First-principles data

bis(1-dimethylamino-2-methyl-2-propoxo)tin adsorbed on bare Cu(111), coverage 0.67 per nm², intact | rev-vdW-DF2 (remark: the same calculation in r2SCAN+rVV10 missed its lab check; partly dissociated, with a bond stretched by over 18%) | adsorption energy (negative if bound): -1.67 eV
H2S adsorbed on fluorinated bixbyite Y2O3(111), with 9.3 F per nm², coverage 0.52 per nm², intact | ωB97M-V//r2SCAN+rVV10 (remark: not checked against measurements; one of several forms of this termination; at best metastable, as a reacted form is lower in r2SCAN+rVV10) | adsorption energy (negative if bound): -0.51 eV
hydroxylated α-Al2O3(0001) (15.3 bridging OH per nm²) with adsorbed ClF3, molecularly adsorbed at 0.73 per nm² | HSE06-D3//r2SCAN+rVV10 (remark: not checked against measurements) | adsorption energy (negative if bound): -0.92 eV
SiMeCl3 adsorbed on hydroxylated monoclinic HfO2(-111), with 2.3 terminal OH and 2.3 bridging OH per nm², coverage 0.76 per nm², intact | r2SCAN+rVV10 (remark: not checked against measurements; at best metastable, as a reacted form is lower in r2SCAN+rVV10) | adsorption energy (negative if bound): -1.34 eV
HCl over fluorinated rutile GeO2(110) bearing F at 5.6 nm⁻² in terminal and 5.6 nm⁻² in bridging sites, molecularly adsorbed at 0.93 per nm² | r2SCAN+rVV10 (remark: not checked against measurements; depends on the slab's thickness) | adsorption energy (negative if bound): -0.27 eV
O3/cubic TaN(100) adsorption system (bare surface, distorted), molecularly adsorbed at 0.65 per nm² | rev-vdW-DF2 (remark: the same calculation in r2SCAN+rVV10 missed its lab check; the thin slab distorts; the surface is metastable, as it has a lower form; at best metastable, as a reacted form is lower in r2SCAN+rVV10) | adsorption energy (negative if bound): -5.46 eV
C2H4 adsorbed on Si-terminated C49-TiSi2(021) (axes a < c < b) | r2SCAN+rVV10//rev-vdW-DF2 (remark: the same calculation in rev-vdW-DF2 missed its lab check) | adsorption energy (negative if bound): -1.41 eV | formation energy (against CH4(g) and H2(g)): 1.21 eV
NF3 adsorbed on freestanding monolayer h-BN, molecularly adsorbed at 0.74 per nm² | r2SCAN+rVV10 (remark: not checked against measurements) | adsorption energy (negative if bound): -0.20 eV